Cs2Sn2Cl5I (Amm2) (+1% biaxial strain in the (001) plane) was studied in DFT-r2SCAN (remark: without LO-TO splitting), where its highest Γ-point phonon frequency equals 263 cm⁻¹.
orthorhombic GaAl3P3As (Amm2) was studied in DFT-PBEsol (remark: without LO-TO splitting), where its highest Γ-point phonon frequency equals 428 cm⁻¹.